Computed values

crystal & theory & remark & formation energy with respect to gaseous CH$_4$, NH$_3$, SiH$_4$, HI and H$_2$ [eV] \\
\hline
adsorbed SiI$_2$N(CH$_3$)$_2$ on Si-terminated Mo$_3$Si(110) & optB88-vdW//rev-vdW-DF2 & the same calculation in rev-vdW-DF2 missed its lab check; some starts fell apart, so it may be short-lived & -2.33 \\